Within r2SCAN+rVV10, a neutral Se vacancy (site 3 of 3) in Pt4S3Se3Te2 (space group Pm) (24-atom cell, from the pure elements) (remark: doubtful: it includes the strain energy of another functional's geometry) is found to have a formation enthalpy of 1.56 eV.
Within SevenNet-l3i5 (machine-learned potential), a (0001)-oriented surface of hexagonal CoNi₃ (space group P6₃/mmc) (d_slab = 8.0 Å) is found to have a specific surface energy of 2.19 J/m2.